DFT results

At the r²SCAN molecular dynamics level, the recoil ejection of Mo from the surface of monolayer of MoS2 with S replaced by Cl at 2.9 per nm² (Mo pushed directly away from the surface along its normal, 4 Mo-S and 2 Mo-Cl bonds holding it, 1.90 Å beneath the uppermost atom, 1.40 nm² cell at 0 K) (remark: not checked against measurements; it passes close to another atom) shows a recoil energy threshold for removal of Mo as MoCl2S of 11.9 eV. At the r²SCAN molecular dynamics level, the recoil ejection of SiO2(OH)2 from the surface of Si0.5Ge0.5(100)-(2×1), with one H on each dimer atom, then modified (added O: 13.1 per nm²) (kick along the outward normal to the group SiO2(OH)2 as a whole with ligands that it shared with its neighbours, which has 1 O-Ge and 1 O-Si bonds to the surface and whose Si lies 1.80 Å below the highest atom, 1.22 nm² cell at 0 K) (remark: not checked against measurements; may be off, as the trajectory didn't conserve energy well; the threshold for a recoil of one of its atoms alone could be quite different) shows a recoil energy threshold for removal of Si as SiO(OH)2 of 12.1 eV. At the r²SCAN molecular dynamics level, the recoil ejection of GeF from the surface of initially bare Ge(100), with buckled dimers (p(2×2)), then modified (added F: 4.7 per nm²) (kick along the outward normal to the group GeF as a whole, which has 3 Ge-Ge bonds to the surface and whose Ge lies 1.64 Å below the highest atom, 1.28 nm² cell at 0 K) (remark: this method missed its lab check on differences between elements' cohesive energies; a weaker kick sends it skimming sideways, and might free it in the end; the threshold for a recoil of one of its atoms alone could be quite different) shows a min. recoil energy required for ejection of 5.89 eV and a minimum recoil energy for ejection over the removal energy at frozen geometry of 1.24. According to r²SCAN molecular dynamics, the recoil ejection of HfBr from the surface of hydroxylated monoclinic HfO2(001), with 7.6 bridging OH per nm², then modified (OH replaced by Br: 3.8 per nm²) (HfBr kicked as a unit along the outward surface normal, shared ligands included, bound by 5 Hf-O and 1 Br-Hf bonds, Hf 2.60 Å below the topmost atom, 1.06 nm² supercell, T = 0 K) (remark: not checked against measurements; may be off, as the trajectory didn't conserve energy well; it passes close to another atom; the threshold for a recoil of one of its atoms alone could be quite different) has a recoil energy threshold for removal of Hf as HfBrO(OH) of 11.6 eV. At the r²SCAN molecular dynamics level, the recoil ejection of SiF2(OH) from the surface of rearranged amorphous SiO2 with free OH, then modified by adding 5.5 HF per nm² (1.45 nm² cell, 0 K, initial velocity along the outward normal given to the whole SiF2(OH) unit, which is anchored by 1 Si-O bond and whose Si sits 1.40 Å below the top atom) (remark: not checked against measurements; may be off, as the trajectory didn't conserve energy well; a weaker kick sends it skimming sideways, and might free it in the end; a learned potential made the glass; the threshold for a recoil of one of its atoms alone could be quite different) shows a min. recoil energy required for ejection of 13.6 eV and a minimum recoil energy for ejection over the removal energy at frozen geometry of 1.82. According to r²SCAN molecular dynamics, the recoil ejection of F from the surface of initially clean Ru(0001) with 4.0 F atoms added per nm² (F bonded to 3 Ru atoms of the slab and 0.01 Å lower than the highest atom, initial velocity along the outward normal, 0.76 nm² supercell, T = 0 K) (remark: this method missed its lab check on differences between elements' cohesive energies; the fragment may still share charge with the slab where its flight was stopped) has a min. recoil energy required for ejection of 4.20 eV and a minimum recoil energy for ejection over the removal energy at frozen geometry of 1.01. According to r²SCAN molecular dynamics, the recoil ejection of Cu from the surface of initially clean Cu(110) with 11.2 Cl atoms added per nm² (outward normal kick, Cu site with 3 Cu-Cu and 3 Cu-Cl bonds to the surface, 0.84 Å down from the uppermost atom, 0.72 nm² surface cell at 0 K) (remark: this method missed its lab check on differences between elements' cohesive energies) has a recoil energy threshold for removal of Cu as CuCl of 4.73 eV. According to r²SCAN molecular dynamics, the recoil ejection of H from the surface of InP(100)-(2×2), ending in P dimers with one H each (kick along the outward normal to the H atom, which has 1 H-P bond to the surface and is outermost, 1.39 nm² cell at 0 K) (remark: not checked against measurements) has a min. recoil energy required for ejection of 3.44 eV and a minimum recoil energy for ejection over the removal energy at frozen geometry of 1.02. At the r²SCAN molecular dynamics level, the recoil ejection of F from the surface of Si(110), with one H on each top Si atom, then modified (added HF: 4.8 per nm²) (kick along the outward normal to the F atom, which has 1 F-Si bond to the surface and is outermost, 1.25 nm² cell at 0 K) (remark: this method missed its lab check on differences between elements' cohesive energies) shows a min. recoil energy required for ejection of 8.13 eV and a minimum recoil energy for ejection over the removal energy at frozen geometry of 1.21. According to r²SCAN molecular dynamics, the recoil ejection of H from the surface of AlN(10-10) with every top-layer Al capped by one NH2 group and every top-layer N capped by one H (hydrogen at the very top of the slab, attached through 1 H–N bond, recoiling perpendicularly outward, 0 K, 0.93 nm² cell) (remark: not checked against measurements) has a min. recoil energy required for ejection of 5.37 eV and a minimum recoil energy for ejection over the removal energy at frozen geometry of 1.08. At the r²SCAN molecular dynamics level, the recoil ejection of F from the surface of initially clean Mo(110) with 10.7 F atoms added per nm² (fluorine at the very top of the slab, attached through 2 F–Mo bonds, recoiling perpendicularly outward, 0 K, 0.84 nm² cell) (remark: this method missed its lab check on differences between elements' cohesive energies) shows a min. recoil energy required for ejection of 5.36 eV and a minimum recoil energy for ejection over the removal energy at frozen geometry of 1.03. At the r²SCAN molecular dynamics level, the recoil ejection of F from the surface of fluorinated bixbyite In2O3(111), with 10.1 F per nm² (F bonded to 2 In atoms of the slab and 0.39 Å lower than the highest atom, initial velocity along the outward normal, 1.78 nm² supercell, T = 0 K) (remark: not checked against measurements) shows a min. recoil energy required for ejection of 5.26 eV and a minimum recoil energy for ejection over the removal energy at frozen geometry of 0.99.